We ran GGA-PBEsol on barium strontium oxide (BaSr2O3) in C2/m (remark: doubtful) and found that its hole effective mass (harmonic mean over directions) is 1.109 m₀.
We ran revTPSS on NaSr2Ca2B3N6 in Fmmm and found that its hole effective mass (harmonic mean over directions) is 0.771 m₀.
We ran r²SCAN on Mg2Zn3S5 in Imm2 (-1% uniaxial strain along [010]) and found that its hole effective mass (harmonic mean over directions) is 0.533 m₀, its E_strain is 0.536 meV atom⁻¹ and its uniaxial stress (tension positive) is -0.757 GPa.
We ran r²SCAN on lead tin beryllium selenide (PbSnBeSe3) in P21/m and found that its hole effective mass (harmonic mean over directions) is 0.350 m₀.